Computed values

crystal & case & theory & remark & energy change on splitting the molecule into two hydroxyl groups [eV] \\
\hline
one added water molecule (whole or as two hydroxyls) in amorphous Ga2O3 & at a site beside a void where it rests at charge 0 as two hydroxyls, with O bonded to Ga at 1.82 Å, Ga at 2.08 Å, and O bonded to Ga at 1.88 Å, Ga at 1.98 Å & HSE06 (relaxed in HSE06) & a learned potential made the glass; not checked against measurements, and a related check on crystals missed; one site in one model & -0.39 \\